Simulation summary

[PBEsol] polar orthorhombic (Pca21) ZrO2 with Ga on 3.12% of the cation sites and Ta on 3.12% of the cation sites, stress-free, one quasi-random Zr30GaTaO64 cell, single domain, axis 1 the long one and 3 along the polarization as counted from fluorite (remark: not checked against measurements): stiffness tensor element c11 = 343 GPa, stiffness tensor element c22 = 367 GPa, stiffness tensor element c33 = 364 GPa, stiffness tensor element c23 = 123 GPa, stiffness tensor element c13 = 104 GPa, stiffness tensor element c12 = 133 GPa
[r2SCAN ΔSCF on HSE06 geometries] o-phase Hf0.5Zr0.5O2(100) on an amorphous Al2O3 layer, O atom (bonded to 3 Al at 1.76 to 1.85 Å; 4.7 Å into the amorphous Al2O3 from the interface) in a stack (remark: atoms' shifts narrowly missed their lab check; one small model of the interface; the alloy is an ordered stand-in; includes this model's interface dipole): shift in oxygen 1s binding energy from the average for atoms inside the orthorhombic-phase Hf0.5Zr0.5O2 = 1.49 eV
[rev-vdW-DF2] CH2CH(C)O on Rh(211): shortest adsorbate-to-substrate C–Rh bond distance = 1.95 Å, shortest adsorbate-to-substrate O–Rh bond distance = 1.94 Å, length of the C–C bond in the adsorbed state = 1.53 Å, maximum C–H bond distance in the adsorbate = 1.11 Å, d_C–O of the adsorbed species = 1.42 Å
[r2SCAN-D4/SMD//B3LYP-D4] aqueous Si-O scission with OH⁻ as the etching species (Si(OSiH3)F2-OSiH3 cluster for SiO2), 3 additional explicit water molecules, 1 M etchant, associative mechanism (remark: this method missed its lab check): ΔG(separated reactants → reactant complex) at 25 °C = 30.0 kJ/mol, G_rel of the Si–O bond-forming, H-transfer transition state TS1 (25 °C, zero at separated reactants) = 28.7 kJ/mol, G(adduct intermediate) − G(separated reactants) at 25 °C = -53.6 kJ/mol, Gibbs free energy change ΔG on going from the separated reactants to the second TS (Si–O scission) at 25 °C = 3.3 kJ/mol, G_rel of the product complex (25 °C, reference: infinitely separated reactants) = -42.3 kJ/mol